clean (110) surface of molybdenum in comparison with amorphous SiO2 bearing 4.1 OH per square nanometer, initial uptake of tricarbonyl(cycloheptatriene)molybdenum after the inhibitor bis(dimethylamino)dimethylsilane (100 Pa; a full layer wherever it stays), precursor at 10 Pa by transition-state theory on rev-vdW-DF2//r2SCAN+rVV10 (no better than guessing on published processes) (remark: this method missed its lab check on sticking probabilities; first steps on ideal surfaces, not a film's selectivity; one patch of a glass that a learned potential made; the slab has a lower form; this approach missed its lab check on selectivity; uptake on Mo(110) is rough; uptake on SiO2 is rough) → log10 of the uptake rate on Mo(110) over that on SiO2 (150 °C) 1.9, log10 of the uptake rate on Mo(110) over that on SiO2 (250 °C) 1.1